Computed values

TPSS run on YAl2 (P6/mmm), -1% biaxial strain in the (0001) plane (remark: doubtful) finished: E_strained − E_unstrained = 2.267 meV atom⁻¹
r2SCAN run on PtS (P4₂/m, no. 84), (001) plane strained biaxially by +1.5%, remaining dimensions unchanged finished: E_strained − E_unstrained = 8.210 meV atom⁻¹, mean in-plane stress (negative in compression) = 4.907 GPa
PBEsol run on Al₃PAs₂ (I4̄m2, no. 119), (001) plane strained biaxially by +2%, remaining dimensions unchanged finished: E_strained − E_unstrained = 9.057 meV atom⁻¹, mean in-plane stress (negative in compression) = 3.189 GPa
r2SCAN run on rock-salt GaTe (Fm3̄m, no. 225), [001], [110] shear strain component = +6.75% (remark: doubtful) finished: E_strained − E_unstrained = 8.977 meV atom⁻¹